Within PBEsol, La2Y2In2O [I4/mmm] is found to have a volume of 26 Å³ per atom.

Sr2Ca2SiGe [Imma] was studied in r2SCAN (remark: doubtful: it includes the strain energy of another functional's geometry), where its energy of formation equals -0.6 eV per atom.

Within r2SCAN, Pb4GeSi7 [P3m1] (at 2 GPa) (remark: doubtful: the cell's symmetry or starting geometry may have kept it from a lower structure) is found to have a change in volume of -4.212 %.

Within r2SCAN, Sc6InGaN8 [C2] is found to have a lattice constant a of 10.98 Å, a lattice constant b of 6.380 Å, a lattice constant c of 5.516 Å, a density of 5.155 g/cm³, a mean distance to the nearest neighbour of 2.217 Å and a β of the conventional cell of 109.2 °.